Simulation summary

* hexagonal H2La2SeTe [P-6m2, no. 187]: PET-OMat-S (machine-learned potential) lowest optical-branch frequency at the BZ center (negative for an imaginary mode) 82.79 cm-1
* tetragonal Ga2HfW5 [P-4m2, no. 115]: PET-OMat-S (machine-learned potential) (remark: without LO-TO splitting) highest phonon wavenumber at q = 0 (without LO–TO splitting) 267 cm-1
* cubic Ba2O6PbTi [Fm-3m, no. 225]: LDA theoretical energy gap 1.53 eV
* orthorhombic Cu5V [Cmmm, no. 65]: HSE06 (remark: not the ground state; doubtful: the cell isn't fully relaxed) atomic volume 12.8 Å^3/atom
* tetragonal MoNiTi2 [P4/mmm, no. 123]: PET-OMat-S (machine-learned potential) Voigt–Reuss–Hill shear modulus 39.88 GPa, polycrystalline Young's modulus (Hill) 110.3 GPa, elastic stiffness coefficient c11 235.8 GPa, elastic stiffness coefficient c12 155.2 GPa, elastic stiffness coefficient c13 92.16 GPa, elastic stiffness coefficient c33 265.2 GPa
* monoclinic CdPb3SSe2Te [Cm, no. 8], at the lattice parameters of CdHg3Se2STe: PBEsol (remark: without LO-TO splitting) highest phonon wavenumber at q = 0 (without LO–TO splitting) 243 cm-1
* rhombohedral BaGaPdSr [R3m, no. 160], under 6 GPa: HSE06 lowest optical-branch frequency at the BZ center (negative for an imaginary mode) 94.06 cm-1
* orthorhombic Cu3Ni3Sn2 [Fmmm, no. 69], (100) biaxial strain, ε∥ = +3%, ε⊥ = 0: PET-OMat-S (machine-learned potential) lowest optical-branch frequency at the BZ center (negative for an imaginary mode) 41.54 cm-1
* Au2SnSb [R-3m], +1.5% biaxial strain in the (11-20) plane, other dimensions held: PBEsol (remark: without LO-TO splitting) highest phonon wavenumber at q = 0 (without LO–TO splitting) 113 cm-1
* trigonal BaO6Ta2 [P-31m, no. 162]: PBEsol elastic Debye temperature θD 309.6 K
* tetragonal PtTa [P4/nmm, no. 129]: PET-OMat-S (machine-learned potential) compression modulus 226 GPa
* tetragonal Cl4H2KRb [I422, no. 97]: RPA@r²SCAN heat of formation -1.39 eV/atom
* rhombohedral As2Cs5Cu [R-3m, no. 166]: r²SCAN average electron effective mass 0.44 m0
* TiRh [P2/m]: optB88-vdW density of states within about 0.2 eV of the Fermi energy 0.989 states/eV per atom
* antifluorite GeMg2 [Fm-3m, no. 225]: r²SCAN heat of formation -0.35 eV/atom [experimental value: formation enthalpy -115 kJ/mol]
* monoclinic CN2Rb2 [C2/m, no. 12]: PBEsol (remark: without LO-TO splitting) highest phonon wavenumber at q = 0 (without LO–TO splitting) 1981 cm-1